hexagonal ZnO (space group P6_3mc, No. 186), interstitial Na at the threading mixed (a+c) dislocation, b = (1/3)⟨11-23⟩, u = [0001], gliding on (1-100), lowest-energy core of those found, linear defect density 1/(10.4 Å)
functional: r2SCAN
remark: this method missed its lab check in Si; may not be converged with the cell's size
dislocation binding energy for a Fermi level 0.11 eV above the valence band maximum, positive if attractive: 1.40 eV
dislocation binding energy for a Fermi level 1.19 eV above the valence band maximum, positive if attractive: 1.40 eV

SiC (space group P63mc), P on C's site at the C core of the Frank partial of vacancy type, 4H polytype, Burgers vector 1/4[0001], line along ⟨11-20⟩, fault plane (0001), lowest core structure found, one defect per 12.3 Å of line
functional: r2SCAN
remark: this method missed its lab check in Si
dislocation binding energy for a Fermi level 0.57 eV above the valence band maximum, positive if attractive: 2.39 eV
dislocation binding energy for a Fermi level 1.74 eV above the valence band maximum, positive if attractive: 2.39 eV

GaAs (space group F-43m), Mn on Ga's site at the perfect screw dislocation, Burgers vector 1/2⟨110⟩, line along ⟨110⟩, core structure: glide set, reconstructed with a double period, one defect per 16.0 Å of line
functional: HSE06 on r²SCAN geometries
remark: the same calculation in r2SCAN missed its lab check in Si
dislocation binding energy for a Fermi level 0.17 eV above the valence band maximum, positive if attractive: 0.67 eV
dislocation binding energy for a Fermi level 1.16 eV above the valence band maximum, positive if attractive: 0.52 eV

GaN (space group P63mc), Zn on Ga's site at the perfect basal screw dislocation, Burgers vector 1/3⟨11-20⟩, line along ⟨11-20⟩, core structure: shuffle set, in the middle of a six-membered ring, one defect per 12.7 Å of line
functional: HSE06 on r²SCAN geometries
remark: the same calculation in r2SCAN missed its lab check in Si
binding energy to the dislocation in charge state -1 (positive = attractive): 0.52 eV
binding energy to the dislocation in charge state 0 (positive = attractive): 1.01 eV

cubic AlAs (space group F-43m, No. 216), copper on the aluminum sublattice at the Al-core 90° Shockley partial dislocation, Burgers vector 1/6⟨112⟩, line along ⟨110⟩, glide plane (111), core structure: glide set, with the double-period reconstruction, one defect per 16.1 Å of line
functional: r2SCAN
remark: this method missed its lab check in Si; includes the potential of a charged line, which depends on the cell
dislocation binding energy with the Fermi level at the middle of the band gap, positive if attractive, defect charge -1 in the bulk and +2 at the dislocation core: 1.55 eV
binding energy to the dislocation in charge state +1 (positive = attractive): 2.92 eV

cubic Ge (space group Fd-3m, No. 227), boron interstitial at the 90° Shockley partial, Burgers vector 1/6⟨112⟩, line along ⟨110⟩, glide plane (111), core structure: glide set, with the double-period reconstruction, one defect per 16.1 Å of line
functional: r2SCAN
remark: this method missed its lab check in Si; the core shifts or is rebuilt, so it depends on the defects' spacing
dislocation binding energy with the Fermi level at the middle of the band gap, positive if attractive, defect charge +1 in the bulk and -1 at the dislocation core: 2.44 eV
binding energy to the dislocation in charge state 0 (positive = attractive): 2.46 eV
binding energy to the dislocation in charge state -1 (positive = attractive): 2.73 eV

cubic Au (space group Fm-3m, No. 225), F_i at the 1/2⟨110⟩ 60° dislocation, b = 1/2⟨110⟩, line direction ⟨110⟩, slip plane (111), defect spacing of 8.7 Å along the line
functional: r²SCAN on PBEsol geometries
remark: this method missed its lab check in other metals
defect–dislocation interaction energy, with attraction counted as positive: 0.88 eV

hexagonal AlN (space group P6_3mc, No. 186), interstitial H at the threading mixed (a+c) dislocation, b = (1/3)⟨11-23⟩, u = [0001], gliding on (1-100), lowest-energy core of those found, linear defect density 1/(10.0 Å)
functional: r2SCAN
remark: this method missed its lab check in Si; may not be converged with the cell's size
dislocation binding energy for a Fermi level 0.9 eV above the valence band maximum, positive if attractive: 2.26 eV
dislocation binding energy for a Fermi level 3.58 eV above the valence band maximum, positive if attractive: 2.23 eV

Si (space group Fd-3m), interstitial Pt at the Frank partial of interstitial type, Burgers vector 1/3⟨111⟩, line along ⟨110⟩, fault plane (111), core structure: 5/7 ring, with every atom fourfold, one defect per 15.4 Å of line
functional: HSE06 on r²SCAN geometries
remark: the same calculation in r2SCAN missed its lab check
binding energy to the dislocation in charge state 0 (positive = attractive): 1.87 eV

cubic GaP (space group F-43m, No. 216), Ni interstitial at the P-core 90° Shockley partial dislocation, Burgers vector 1/6⟨112⟩, line along ⟨110⟩, glide plane (111), core structure: glide set, with the double-period reconstruction, one defect per 15.4 Å of line
functional: dielectric-dependent r²SCAN hybrid on r²SCAN geometries
remark: the same calculation in r2SCAN missed its lab check in Si; includes the potential of a charged line, which depends on the cell
dislocation binding energy with the Fermi level at the middle of the band gap, positive if attractive, defect charge 0 in the bulk and -2 at the dislocation core: 1.38 eV

cubic Ta (space group Im-3m, No. 229), substitutional Nb on the Ta site at the 1/2⟨111⟩ edge dislocation, b = 1/2⟨111⟩, line direction ⟨112⟩, slip plane (110), defect spacing of 8.0 Å along the line
functional: r²SCAN on PBEsol geometries
remark: this method missed its lab check
defect–dislocation interaction energy, with attraction counted as positive: 0.06 eV

cubic GaSb (space group F-43m, No. 216), H interstitial at the Sb-core 30° Shockley partial dislocation, Burgers vector 1/6⟨112⟩, line along ⟨110⟩, glide plane (111), core structure: glide set, with its core atoms paired along the line, one defect per 17.3 Å of line
functional: r2SCAN
remark: this method missed its lab check in Si; includes the potential of a charged line, which depends on the cell
dislocation binding energy with the Fermi level at the middle of the band gap, positive if attractive, defect charge +1 in the bulk and -1 at the dislocation core: 0.95 eV
binding energy to the dislocation in charge state -1 (positive = attractive): 1.15 eV

cubic C (space group Fd-3m, No. 227), carbon interstitial at the Lomer edge dislocation, Burgers vector 1/2⟨110⟩, line along ⟨110⟩, glide plane (001), core structure: 5/7 ring, one defect per 10.1 Å of line
functional: r2SCAN
remark: this method missed its lab check in Si; the crystal between the cell's cores is strongly sheared
binding energy to the dislocation in charge state 0 (positive = attractive): 6.19 eV
binding energy to the dislocation in charge state +1 (positive = attractive): 5.80 eV
binding energy to the dislocation in charge state -1 (positive = attractive): 7.42 eV

cubic W (space group Im-3m, No. 229), W-site Ru at an edge dislocation with b ∥ ⟨100⟩, b = ⟨100⟩, line direction ⟨011⟩, slip plane (011), defect spacing of 8.9 Å along the line
functional: RPBE on PBEsol geometries
remark: the same calculation in r2SCAN missed its lab check
defect–dislocation interaction energy, with attraction counted as positive: 1.54 eV

cubic Nb (space group Im-3m, No. 229), substitutional S on the Nb site at the 1/2⟨111⟩ edge dislocation, b = 1/2⟨111⟩, line direction ⟨112⟩, slip plane (110), defect spacing of 8.0 Å along the line
functional: RPBE on PBEsol geometries
remark: the same calculation in r2SCAN missed its lab check in other metals
defect–dislocation interaction energy, with attraction counted as positive: 1.25 eV

cubic InP (space group F-43m, No. 216), Cu interstitial at the P core of the perfect 60° dislocation, Burgers vector 1/2⟨110⟩, line along ⟨110⟩, glide plane (111), core structure: glide set, with a 5/7 ring and a single period, one defect per 16.7 Å of line
functional: HSE06 on r²SCAN geometries
remark: the same calculation in r2SCAN missed its lab check in Si; includes the potential of a charged line, which depends on the cell
binding energy to the dislocation in charge state +1 (positive = attractive): 1.40 eV

cubic Ag (space group Fm-3m, No. 225), substitutional Pd on the Ag site at the 1/2⟨110⟩ edge dislocation, b = 1/2⟨110⟩, line direction ⟨112⟩, slip plane (111), defect spacing of 9.9 Å along the line
functional: PBEsol
remark: the same calculation in r2SCAN missed its lab check
defect–dislocation interaction energy, with attraction counted as positive: 0.05 eV

ZnS (space group F-43m), N on S's site at the S core of the 30° Shockley partial, Burgers vector 1/6⟨112⟩, line along ⟨110⟩, glide plane (111), core structure: glide set, unreconstructed, one defect per 15.2 Å of line
functional: r2SCAN
remark: this method missed its lab check in Si; includes the potential of a charged line, which depends on the cell
dislocation binding energy for a Fermi level 0.99 eV above the valence band maximum, positive if attractive: 0.35 eV
dislocation binding energy for a Fermi level 2.47 eV above the valence band maximum, positive if attractive: -0.41 eV

BAs (space group F-43m), C on As's site at the B core of the 30° Shockley partial, Burgers vector 1/6⟨112⟩, line along ⟨110⟩, glide plane (111), core structure: glide set, with its core atoms paired along the line, one defect per 13.5 Å of line
functional: HSE06 on r²SCAN geometries
remark: the same calculation in r2SCAN missed its lab check in Si; includes the potential of a charged line, which depends on the cell
dislocation binding energy for a Fermi level 0.12 eV above the valence band maximum, positive if attractive: 0.41 eV
dislocation binding energy for a Fermi level 1.16 eV above the valence band maximum, positive if attractive: 0.41 eV

cubic ZnSe (space group F-43m, No. 216), Cu interstitial at the Zn-core 30° Shockley partial dislocation, Burgers vector 1/6⟨112⟩, line along ⟨110⟩, glide plane (111), core structure: glide set, unreconstructed, one defect per 16.0 Å of line
functional: HSE06 on r²SCAN geometries
remark: the same calculation in r2SCAN missed its lab check in Si; includes the potential of a charged line, which depends on the cell
dislocation binding energy for a Fermi level 0.62 eV above the valence band maximum, positive if attractive: -0.06 eV
dislocation binding energy for a Fermi level 2 eV above the valence band maximum, positive if attractive: 0.81 eV

cubic AlSb (space group F-43m, No. 216), Ge_Al substitutional defect at a 30° Shockley partial with Sb core, Burgers vector 1/6⟨112⟩, line along ⟨110⟩, glide plane (111), core structure: glide set, with its core atoms paired along the line, one defect per 17.5 Å of line
functional: HSE06 on r²SCAN geometries
remark: the same calculation in r2SCAN missed its lab check in Si; the core shifts or is rebuilt, so it depends on the defects' spacing; includes the potential of a charged line, which depends on the cell
dislocation binding energy for a Fermi level 0.14 eV above the valence band maximum, positive if attractive: 0.02 eV
dislocation binding energy for a Fermi level 1.01 eV above the valence band maximum, positive if attractive: 0.47 eV